Computed values

[HSE06] Y4Si3GeO14 (space group P21, #4): average volume per atom = 12.4 Å³ per atom
[SCAN] ScInS3, La substituting for Sc in a sheet, 1 in 4 (remark: doubtful): conduction band minimum below the vacuum level = 4.38 eV
[PBEsol] Hf2CrN3 (space group Immm, #71): formation energy per atom = -1.41 eV/atom
[OFR2] Al2AsSb (space group Cm, #8), neutral missing Al atom (next to 2 Al, 4 As and 2 Sb), 32-atom cell, μ_i = μ_i(pure element) (remark: doubtful: it includes the strain energy of another functional's geometry): formation energy E_f = 0.85 eV